First-principles data

Formula & Space group & Method & K$_0$ [GPa] \\
\hline
Sr3CuFe2O9 & P-3m1 & r²SCAN+U & 154 \\
Cr3SnN & P-4m2 & DFT (r2SCAN) & 116 \\
intermetallic TaV$_5$Mo$_4$ & P4/mmm, no. 123 & DFT (r2SCAN) & 226 \\
diamminedichloridoplatinum(II) (Pt(NH$_3$)$_2$Cl$_2$) & P$\bar{1}$, no. 2 & r²SCAN+rVV10 & 20 \\
intermetallic CaLaNi$_2$Al$_4$ & Amm2, no. 38 & DFT (r2SCAN) & 73 \\
C6H14Cl6N2Pt & R-3m & r²SCAN+rVV10 & 21 \\
intermetallic Sc$_3$Ru$_2$Ir & P$\bar{3}$m1, no. 164 & DFT (r2SCAN) & 162 \\
BaGeN$_2$ & Cmce, no. 64 & DFT (r2SCAN) & 96 \\
intermetallic MgRuPtSn & Pmmm, no. 47 & DFT (r2SCAN) & 166 \\
intermetallic La$_{10}$In$_3$Sn$_3$ & P$\bar{6}$2m, no. 189 & DFT (r2SCAN) & 44 \\
titanium tantalum nitride (Ti$_4$TaN$_4$) & I4/m, no. 87 & DFT (r2SCAN) & 270 \\
zirconium titanium carbide (Zr$_2$TiC$_3$) & P$\bar{3}$m1, no. 164 & DFT (r2SCAN) & 237 \\